Calculated properties

Within r2SCAN with HSE06 band edges, interstitial Mo in Ga3AlP4 in P-43m (an ordered alloy) (remark: a lower state may be missing; a further charge may be stable) is found to have a maximum stable charge state of 2 e and a lowest value of q among the stable charge states of 0.00 e.

The hydrogen-niobium pair ($\mathrm{H_{i}}$–$\mathrm{Nb_{Hf}}$) in monoclinic HfO$_{2}$ in P2$_{1}$/c (charge -1, C1 symmetry, local vibrational mode: the 3rd highest of 3) was studied in r2SCAN, where its harmonic isotopic shift on replacing a nearby ¹⁶O with ¹⁸O equals -4.9 cm^-1.

Calcium substituting for aluminum in w-AlN (charge +1, spin 1, about Cs symmetry, nucleus: Al with 4 N at 1.86 to 1.91 Å, 1.91 Å from the atom with the most spin, mean of 2 alike) was studied in HSE06 (remark: the isotropic part lacks core polarization), where its ²⁷Al isotropic hyperfine coupling constant equals -12.6 MHz and its ²⁷Al dipolar hyperfine coupling b (A$_{∥}$ = a$_{iso}$ + 2b) equals 0.48 MHz.

The nitrogen-calcium pair ($\mathrm{N_{O}}$–$\mathrm{Ca_{Al}}$) in alpha-Al$_{2}$O$_{3}$ in R-3c (charge -1, spin 1/2, about C1 symmetry, nucleus: Ca with 5 O at 2.07 to 2.29 Å and 1 N at 2.31 Å, part of the defect, 2.31 Å from the atom with the most spin) was studied in HSE06 (remark: the isotropic part lacks core polarization), where its a$_{iso}$ for calcium-43 equals -16.7 MHz and its anisotropic ⁴³Ca hyperfine constant b (A∥ = a + 2b) equals -4.43 MHz.

Within DD-r2SCAN, the tin-lithium pair ($\mathrm{Sn_{Ga}}$–$\mathrm{Li_{Ga}}$) in beta-Ga$_{2}$O$_{3}$ (ground-state structure at each charge state q) (remark: its two charges lie on unlike sites or axes; not checked against measurements) is found to have a donor level (+1/0) above E$_{v}$ of 1.74 eV, a d(E$_{T}$ − E$_{V}$)/dp, +1/0 level of -1 meV/GPa and a d[E$_{C}$ − ε(+1/0)]/dP of 46 meV/GPa.

Within HSE06, an O vacancy near the interface of HfO2/SiO2 on Si(001) (model 2) (4.6 Å into the amorphous HfO2 from interface 3, the second interface of SiO2 with HfO2, at a site bonded to 3 Hf) (remark: one site in one model) is found to have a total spin magnetic moment (q = 0) of 0.00 Bohr magnetons and a d(Hf–Hf), shortest across the vacancy in the 0 charge state of 3.40 Å.

Within r2SCAN, the hydrogen-lanthanum pair ($\mathrm{H_{i}}$–$\mathrm{La_{Zr}}$) in HfO$_{4}$Zr in Pc (chemically ordered alloy, most stable configuration at every charge state) (remark: not checked against measurements) is found to have a transition level (0/−2) above E$_{v}$ of 3.03 eV, a d(E$_{T}$ − E$_{V}$)/dp, 0/-2 level of 4 meV/GPa and a d[E$_{C}$ − ε(0/-2)]/dP of 9 meV/GPa.

Within HSE06 ΔSCF on r2SCAN+rVV10 geometries, a C atom (bonded to 3 C) of intact adsorbed Pt(MeCp)Me3 on bare GaN (10-10) substrate (coverage = 1.01/nm2) (remark: not checked against measurements; partly dissociated, with a bond stretched by over 18%; at best metastable, as a reacted form is lower) is found to have a core-level C 1s binding-energy shift (relative to C bonded to 3 C and Pt in gaseous Pt(MeCp)Me3) of -1.13 eV.

Within PBEsol, MoSi$_{2}$ in P6$_{2}$22 (C40, [1-100](11-21) shear, all other σ$_{ij}$ = 0) (remark: treated as a metal, though r2SCAN gives it a small gap) is found to have a true stress in shear at 21% strain of 23.5 GPa, a true stress in shear at 22.8% strain of 23.1 GPa and a true stress in shear at 24.5% strain of 22.3 GPa.

the dissociation of adsorbed N$_{2}$H$_{4}$ into adsorbed NH$_{2}$NH and H on the Rh(211) surface precovered with 1.7 MeCp ligands per nm² (supercell area of 1.78 nm²) was studied in RPBE//rev-vdW-DF2 (remark: not checked against measurements; the layer has a lower arrangement that the search missed), where its ΔE$_{r}$ (each adsorbed species calculated separately) equals -0.43 eV.

A sulfur-on-zinc antisite defect in sphalerite (SZn) (overall spin moment 0 μB when the defect charge is +2, 1 μB when it is +1) was studied in HSE06 + one-dimensional multiphonon theory (remark: the spin is unsure; a lower electronic state was found; depends on where the coupling is taken; such values missed their lab check badly, and real capture can be far faster), where its hole capture cross-section σ$_{p}$ at 300 K via direct multiphonon emission, defect charge q = +1 before capture equals 2e-17 cm², its hole capture cross-section σ$_{p}$ at 150 K via direct multiphonon emission, defect charge q = +1 before capture equals 3.4e-19 cm², its hole capture cross-section σ$_{p}$ at 450 K via direct multiphonon emission, defect charge q = +1 before capture equals 9.3e-17 cm², its direct multiphonon hole capture coefficient at 300 K for the defect in charge state +1 equals 2.3e-10 cm³/s and its apparent activation energy E$_{σ}$ for hole capture at charge +1, from the cross-section near 300 K equals 0.12 eV.

silicon substituting for aluminum near the interface of amorphous Al$_{2}$O$_{3}$ on amorphous InGa$_{3}$Zn$_{2}$O$_{8}$ (4-coordinated site (all O) in amorphous Al$_{2}$O$_{3}$, 1.9 Å away from interface 2) was studied in HSE06 (remark: one site in one model), where its total spin magnetic moment (q = +1) equals 0.00 Bohr magnetons, its closest-neighbor bond length of the Si atom, to O, charge state +1 equals 1.581 Å and its partial charge of the silicon atom from intrinsic atomic orbitals, charge state +1 equals 1.78 e.

Within PBE0-D3(BJ)/SMD//B3LYP-D4, the aqueous cleavage of the Ge-Ge bond of Ge(OGeH3)2(GeH3)-GeH3 (a cluster model of germanium under its native oxide) by HF (plus 3 explicit H2O, etchant conc. 1 M, proceeding associatively) (remark: this method missed its lab check; the change with temperature is unreliable; rough, as its top isn't a saddle; ωB97M-V's barriers for Ge and SiGe are far above those from measured etch rates) is found to have a lg(k/s⁻¹) per bond from Eyring theory at 80 °C and c(etchant) = 1 mol/L of -7.5.

The gold interstitial in monoclinic As$_{2}$Se$_{3}$ in P2$_{1}$/c was studied in r2SCAN+rVV10 with HSE06 band edges (remark: a lower state may be missing), where its ZPL energy for hole capture by the -1 charge state equals 1.13 eV, its E$_{rel}$ (h⁺ capture at q = -1) equals 0.45 eV, its average phonon energy for hole capture in charge state -1 equals 15 meV, its classical NMP hole-capture barrier (initial charge state -1) equals 0.25 eV and its PL band width W(300 K) for hole capture by the -1 state equals 0.37 eV.

Within B3LYP-D4/C-PCM with no outer waters, the neutral complex [Zr(C$_{8}$H$_{4}$O$_{4}$)(OH)$_{2}$(H$_{2}$O)$_{3}$] in water (capped octahedral, singlet, ligand bound by 2 carboxyl O; ligand, in any protonation state: phthalate) is found to have a harmonic wavenumber of the highest-frequency mode of 3822 cm^-1.

Within ωB97M-V//ωB97X-D3(BJ), the gas-phase oxidative addition Ru(C2H5)Cp(CO) + HF → RuH(C2H5)CpF(CO) (remark: this method missed its lab check on activation energies; part of the path wasn't followed, so the barrier may be higher) is found to have a ΔH‡(298 K) relative to separated reactants on the singlet surface of 86.3 kJ mol⁻¹.

Within r2SCAN+rVV10, a shorted capacitor of wurtzite Ga0.67Sc0.33N (0001) between N-ended VN(111) electrodes (8 cation planes thick, ordered alloy with zigzag chains of the rarer cation, rock-salt VN strained to fit the film, abrupt single-domain model, at the interface that the polarization points away from) (remark: not checked against measurements; an electrode reconstructed) is found to have an interfacial Sc–N contact density (Sc in the film, N in the electrode) of 3.5 per nm², a shortest Sc(film)–N(electrode) distance of 2.59 Å, a ⟨d⟩ of Sc(film)–N(electrode) contacts of 2.59 Å, an interfacial Ga–V contact density (Ga in the film, V in the electrode) of 7.0 per nm², a shortest Ga(film)–V(electrode) distance of 2.90 Å and an avg. contact length, film Ga to electrode V of 2.98 Å.

An O atom (bonded to 1 Ga and 2 Zn; 3.43 Å from the defect) at interstitial H (charge -1; as a hydroxyl; nearest metals Ga at 2.4 Å, Zn at 2.4 Å, Zn at 2.5 Å, Zn at 2.6 Å and Zn at 2.7 Å) in amorphous Ga-Zn mixed oxide with a molar Ga-to-Zn ratio of 1:2 was studied in r2SCAN (remark: not checked against measurements; a learned potential made the glass; metals trap two of the electrons, and in HSE06 such forms are almost never as stable as charge +1; without the cell's charged background, about 0.2 eV higher per unit of positive charge; with the core hole its sign may differ), where its initial-state contribution to the O 1s binding energy shift from the average over O atoms in the defect-free film equals -0.46 eV and its initial-state O 1s core-level binding energy shift relative to the same atom in the defect-free structure equals 0.16 eV.

Within ωB97M-V//ωB97X-D3(BJ), the abstraction Zn(CH$_{3}$)$_{2}$(g) + O(g) → Zn(CH$_{2}$)(CH$_{3}$)(g) + OH(g) is found to have a quantum tunnelling correction factor at 100 °C from the Eckart model for the highest transition state of 1, a quantum tunnelling correction factor at 200 °C from the Eckart model for the highest transition state of 1, a quantum tunnelling correction factor at 300 °C from the Eckart model for the highest transition state of 1 and a quantum tunnelling correction factor at 400 °C from the Eckart model for the highest transition state of 1.

Within r2SCAN+rVV10//rev-vdW-DF2, HCOOH* → COOH* + H* on Ir(211) precovered with 12.8 F/nm² (supercell area of 1.09 nm²) (remark: the same calculation in rev-vdW-DF2 missed its lab check on clean surfaces' barriers; the layer rearranges into a higher form than its reference, and a lower one may exist; any barrier to entering the layer is left out) is found to have a transition-state energy referenced to the vapor-phase reactant of -0.19 eV.

Within TASK, a Si vacancy near the interface of SiO$_{2}$ on the (1-100) face of 4H-SiC (0.2 Å from interface 2 inside the 4H-SiC, coordinated by 3 C and 1 O) (remark: one site in one model; the defect moves or rebonds away from this site; the same calculation in HSE06 missed its lab check) is found to have an effective correlation energy U_eff at charge state +1 of 0.56 eV.

Within CCSD(T)//ωB97X-D3(BJ), the gas-phase ligand exchange HfHI3 + AlH3 → HfH2I2 + AlH2I (remark: not checked against measurements) is found to have a ΔH$_{rxn}$ at 298 K of 53.7 kJ mol⁻¹.

Within PBE0-D3(BJ)//ωB97X-D3(BJ), the initial complex formed between SnCl$_{2}$ and SiCl$_{2}$ in the gas phase en route to the insertion product Sn(SiCl$_{3}$)Cl (2S+1 = 1) (remark: not checked against measurements) is found to have a ΔH_298 with respect to the isolated reactants of -78.4 kJ mol⁻¹.

The reaction H2S(g) → S(surface) + H2(g) on (010) surface of NiSi (indexed in Pnma with b as the shortest axis), initially clean, following adsorption of 14.2 sulfur atoms per nm² (1.13 nm² supercell) was studied in r2SCAN+rVV10 (remark: not checked against measurements; a rebuilt layer, which a real surface needn't reach; the starting surface has a lower form), where its mean energy change of the reaction on going from zero to this coverage equals -1.13 eV.